First-principles data

Compound & System & Theory & Remark & Result \\
\hline
α-cristobalite SiO2(101) terminated by 4.9 non-geminal single silanol groups per nm² & reaction O-AlMe2* + O3 → O-AlMe(OOOMe)* (oxidant's insertion; following O-H* + AlMe3 → O-AlMe2* + CH4; the grafted Al is bonded to one O and one OH of the surface), 1.63 nm² surface cell & r²SCAN+rVV10 & not checked against measurements; a barrierless path may exist; a lower path may exist; one determinant describes ozone poorly; the surface has already gained unpaired spins & activation barrier from the adsorbed state 0.05 eV; overall activation energy, largest rise from any state to a later one 0.05 eV \\
hydroxylated (001) surface of anatase TiO2, bearing 4.7 terminal OH groups per square nanometre & reaction O-Ti(OiPr)3* → O-Ti(OH)(OiPr)2* + MeCH=CH2 (alkene elimination; following O-H* + Ti(OiPr)4 → O-Ti(OiPr)3* + iPrOH; the grafted Ti is bonded to one O and one OH of the surface), 1.28 nm² surface cell & ωB97M-V//r²SCAN+rVV10 & not checked against measurements; the forward barrier counts from a state in which a bond has already changed & activation energy from an intermediate 2.11 eV; reverse barrier height with respect to the products in their adsorbed state 1.31 eV \\
otherwise H-covered Si(110) & reaction SnH3* + H* → SnH2* + H2(g) (elimination from an adsorbed fragment; the group's H leaves with the other site's H) at two bonded surface atoms (Ge-SnH3 and Ge-H), 1.25 nm² cell & r²SCAN+rVV10 & not checked against measurements & activation energy 1.53 eV \\
amorphous Si2N2O with 1.7 NH2, 3.4 OH and 3.4 NH per nm² & etch step (*N)(*O)2Si(NH2) + HF(g) + H2O(g) → (*O)2SiF(NH2) + *NH + H2O(g) (HF breaking the Si-N back bond, with H2O as the proton's relay), at the Si that starts bonded to O at 1.63, O at 1.64, N at 1.71 and N at 1.72 Å, whose 1.72 Å bond breaks, 1.18 nm² cell & r²SCAN+rVV10 & this method missed its lab check on barriers; a higher saddle may lie on the way; its edge-sharing tetrahedra may be unusually reactive; one patch of a glass that a learned potential made; one site of one small amorphous model; the surface is metastable, as it has a lower form & energy barrier from the adsorbed reactants to the transition state 1.32 eV; relative TS energy (separated reactants = 0) -0.40 eV; energy barrier for the reverse reaction, starting from an intermediate 1.02 eV \\
Ge(110) with H termination away from the reaction site & reaction Ga(CH3)2* + H* → GaCH3* + CH4(g) (elimination from an adsorbed fragment; the group's CH3 leaves with the other site's H) at two bonded surface atoms (Ge-Ga(CH3)2 and Ge-H), 1.36 nm² surface cell & ωB97M-V//r²SCAN+rVV10 with a CCSD(T) cluster correction & not checked against measurements & activation barrier 2.12 eV; reverse barrier height with respect to the products in their adsorbed state 1.39 eV \\
Cl/Si(100)-(2×1) with Cl-Si-Si-Cl dimers & etch step Cl2(g) → Cl (on the site's neighbour Si) + Cl (on the site's own Si), with the surface's Si-Si parted (the first reaction of Cl2 near the Si-Si back bond of (*O)(*Si)(*SiCl)SiCl; O inserted in one of its back bonds), 1.18 nm² surface cell & HSE06-D3(BJ)//r²SCAN+rVV10 with a ωB97M-V cluster correction & r2SCAN+rVV10 missed its lab check on barriers; another bond may react more easily & energy barrier from the adsorbed reactants to the transition state 1.01 eV; relative TS energy (separated reactants = 0) 0.83 eV; activation energy of the reverse reaction 3.30 eV; overall activation energy (maximum energy increase from any state to any subsequent state) 1.01 eV \\
amorphous GeSe2 network & reaction Ge-Se + HF → Ge-F + H-Se of one molecule with one Ge-Se bond, via the lowest-energy TS located among the bonds studied & r²SCAN+rVV10 & barely checked against measurements; a learned potential made the glass; probably about 0.2 eV too low, to judge by coupled cluster on molecules & activation energy relative to the molecule's lowest-energy state next to the bond 0.50 eV \\
diamond(100)-(2×1), with one H on each dimer atom & etch step (*C)2(*CH)CH + H(g) → (*C)2CH2 + *CH• (H• breaking the C-C dimer bond), 1.01 nm² cell & ωB97M-V//r²SCAN+rVV10 with a CCSD(T) cluster correction & this method missed its lab check on barriers; its electronic state is in doubt; semilocal DFT tends to lower or remove radicals' barriers & intrinsic activation energy (relative to the adsorbed reactant) 1.68 eV; overall energy barrier (largest energy rise from any state to any later state) 1.70 eV \\
Cl-terminated Ge(001)-(2×1) & reaction GeH4(g) + Cl* → GeH3* + HCl(g) (exchange with a surface group; the two bonds swap partners) at a surface Sn atom next to Ge, 2.56 nm² surface cell & rev-vdW-DF2//r²SCAN+rVV10 & not checked against measurements & activation barrier from the adsorbed state 1.33 eV; saddle-point energy relative to the separated reactants 1.20 eV; reverse barrier height with respect to the products in their adsorbed state 1.26 eV; effective energy barrier including the desorption step (largest climb from any state to any later state) 1.33 eV \\
β-Si3N4(0001) with 6.0 F and 6.0 NH per nm² & etch step (*N)SiF3 + HCl(g) → *NH + SiClF3(g) (HCl breaking the last Si-N back bond; once the site has reacted with 2 HF), 1.50 nm² cell & RPBE//r²SCAN+rVV10 & r2SCAN+rVV10 missed its lab check on barriers & energy barrier from the adsorbed reactants to the transition state 1.38 eV; relative TS energy (separated reactants = 0) 1.41 eV; energy barrier for the back reaction from the adsorbed product complex 2.10 eV \\
boron-doped amorphous silica (4 B per 15 Si, Si30B8O72 supercell) & reaction B-O + HCl → B-Cl + H-O of one molecule with one B-O bond, via the lowest-energy TS located among the bonds studied & r²SCAN on r²SCAN+rVV10 geometries & barely checked against measurements; the glass is a bond-switching model; probably about 0.2 eV too low, to judge by coupled cluster on molecules; the attacked bond doesn't fully break & activation energy relative to the molecule's lowest-energy state next to the bond 0.91 eV \\
otherwise uncovered (10-10) surface of InN & reaction GeH4(g) + NH2* → NH(GeH3)* + H2(g) (exchange with a surface group; the two bonds swap partners) at a surface In atom, adjacent N-H group, surface supercell of 1.61 nm² & HSE06-D3(BJ)//r²SCAN+rVV10 & not checked against measurements; the surface rearranged as it relaxed & activation energy from an intermediate 1.13 eV; saddle-point energy relative to the separated reactants 0.16 eV; reverse reaction barrier measured from an intermediate 0.98 eV \\